MoSi2-type Hf2Cu in I4/mmm / SevenNet-l3i5 (machine-learned potential) / lowest zone-center optical phonon frequency (negative if imaginary) 96.52 1/cm